Computed values

At the rev-vdW-DF2 level, the reaction MoCpN(CO)* → MoCp(CO)* + N* on Mo(110) (remark: this method missed its lab check) shows an activation energy (Ea) relative to the adsorbed reactant state of 0.86 eV.
According to optB88-vdW//rev-vdW-DF2, the elementary step Ru(cyclo[CCHCHCHCH])(CH3)(CO)2(ads) → Ru(CH3)(CO)2(ads) + cyclo[CCHCHCHCH](ads) on the Ru(0001) surface (remark: the same calculation in rev-vdW-DF2 missed its lab check) has an activation energy (Ea) relative to the adsorbed reactant state of 0.99 eV.